Simulation summary

Crystal, Space group, Method, Remark, "Orientationally averaged electronic relative permittivity ε_r,∞", Long-wavelength refractive index n_∞ averaged over polarisation directions
LiNbRhGa, "F-43m, #216", GGA-PBEsol, doubtful, 25.88, 5.087